Calculated properties

low-density a-InGaZnO4 containing one V_O, ρ = 4.75 g cm⁻³, mean across sites by DD-PBE0 + transition-state theory with r2SCAN prefactors (remark: a learned potential made the glass; not checked against measurements) => base-10 logarithm of the transition-state-theory rate (per second) for the lowest-barrier vacancy hop, q = +2, 100 °C 2.5, base-10 logarithm of the transition-state-theory rate (per second) for the lowest-barrier vacancy hop, q = +2, 250 °C 5.5, base-10 logarithm of the transition-state-theory rate (per second) for the lowest-barrier vacancy hop, q = +2, 400 °C 7.1